Calculated properties

When monoclinic HgZn2CoMg2 in C2/m, no. 12 is calculated with DFT-PBEsol, the bulk modulus B is 93 GPa. We ran SevenNet-0 (machine-learned potential) on TiAl in P21/m and found that its volume is 16.2 Å³/atom. When Mg2PbS3 in P-3m1 is calculated with DFT-HSE06, the a-axis lattice constant is 3.831 Å, the c-axis length is 9.632 Å, the D_calc is 4.773 g/cm^3, the mean nearest-neighbor separation is 2.683 Å and the average nearest-neighbor distance around S (CN = 6) is 2.739 Å. When tetragonal Ag3Sc2 in I4/mmm, no. 139 is calculated with DFT-PBEsol, the C33 is 135.8 GPa, the C44 is 49.71 GPa and the isotropic Poisson ratio (VRH) is 0.342. When TaNb3AsP3 in Cm is calculated with DFT-PBEsol, the average DOS within approximately ±0.4 eV of the Fermi level is 0.239 states/eV per atom, the Hill-averaged shear modulus GH is 113.4 GPa, the isotropic Young's modulus in the Voigt–Reuss–Hill (VRH) scheme is 286.1 GPa, the frequency of the highest optical mode at Γ in the computed cell is 404.2 cm⁻¹, the excess enthalpy over a mechanical mixture of Cm Nb4AsP3 and Cm Ta4AsP3 is -0.127 meV atom⁻¹ and the isotropic Poisson ratio (VRH) is 0.261. When orthorhombic Pd3Sr2 in Immm, no. 71 is calculated with DFT-PBEsol, the volume is 22.6 Å³/atom. We ran DFT-PBEsol on monoclinic WLuN3 in Pm, no. 6 and found that its lowest zone-center optical phonon frequency (negative if imaginary) is 120.9 cm⁻¹. We ran AK13 on monoclinic ordered CdGeP0.5As1.5 in C2, no. 5 and found that its computed VBM–CBM gap is 0.78 eV. We ran DFT-PBEsol on trigonal RhCdTlBr6 in P312, no. 149 and found that its electron effective mass m* is 0.77 mₑ. When tetragonal TiZr4NbN6 in P4mm, no. 99 is calculated with optB88-vdW, the average DOS within approximately ±0.4 eV of the Fermi level is 0.384 states/eV per atom. We ran DFT-r2SCAN on cubic Mo2RuNb in F-43m, no. 216 (remark: doubtful) and found that its average vF is 3.443 10⁵ m/s. When monoclinic ordered In0.5Ga0.25Al0.25As in Cm, no. 8 is calculated with PET-OMAD-S (machine-learned potential) (remark: without LO-TO splitting), the highest Γ-point phonon frequency is 337 cm⁻¹. When rhombohedral AgAuCl6 in R-3, no. 148 (-1.5% biaxial strain in the (0001) plane, other dimensions held) is calculated with DD-PBE0 (remark: doubtful: the step to a band edge, which was taken from another method's bands, may not hold here), the computed VBM–CBM gap is 1.23 eV. When tetragonal AlNi4Ta2Ge5 in I4/mmm, no. 139 is calculated with DFT-HSE06, the computed VBM–CBM gap is 0.00 eV. We ran DFT-HSE06 on tetragonal PdPtFe2 in P4/mmm, no. 123 (+0.8% biaxial strain in the (001) plane) (remark: without LO-TO splitting) and found that its highest Γ-point phonon frequency is 235 cm⁻¹. When cubic Al7Ni in Fm-3m, no. 225 is calculated with PET-OMat-S (machine-learned potential), the formation energy from the elements is -0.09 eV atom⁻¹. We ran DFT (LDA) on TiNiSi in P4/nmm (on the lattice of ZrNiSi) and found that its average DOS within approximately ±0.2 eV of the Fermi level is 0.608 states/eV per atom. When rhombohedral AlInZn3S6 in R3, no. 146 is calculated with DFT-r2SCAN, the direction-averaged optical dielectric constant is 5.213, the n∞ (orientational average) is 2.283 and the signed birefringence (nε − nω) is 0.023. We ran DFT-r2SCAN on hexagonal NiVAs in P-62m, no. 189 and found that its volume is 12.8 Å³/atom. We ran DFT-HSE06 on tetragonal ordered Sr0.5Ca1.5Zn in P4mm, no. 99 and found that its formation energy from the elements is -0.12 eV atom⁻¹. We ran DFT-r2SCAN on Sc2RuNi in P4/mmm and found that its bulk resistivity at room temperature is 6.8 uOhm cm. When rhombohedral Cu2AuNi in R3m, no. 160 is calculated with DFT-HSE06, the computed VBM–CBM gap is 0.00 eV. We ran DFT (LDA) on trigonal Zn2Si in P-3m1, no. 164 and found that its average DOS within approximately ±0.2 eV of the Fermi level is 0.324 states/eV per atom and its average vF is 11.95 10⁵ m/s. When Hf2Pt2ZnHg in P-1 is calculated with DFT-HSE06 (remark: doubtful: the cell and its end members may not have kept one structure), the excess enthalpy over a mechanical mixture of Cmcm HfPtZn and Cmcm HfPtHg is -18.06 meV atom⁻¹.